First-principles data

compound  case  functional  remark  shortest interfacial Sn-Pt bond, adsorbate Sn to substrate Pt [Å]
Sn(NMe2)4 adsorbed on bare Pt(111)  coverage 0.94 per nm², intact  rev-vdW-DF2  partly dissociated, with a bond stretched by over 18%  2.75